When a Co-for-Ru substitution in orthorhombic ruthenium diboride (RuB2) (No. 59) (1 of 8 replaced) is calculated with GGA-PBEsol, the substitutional energy is 0.7 eV.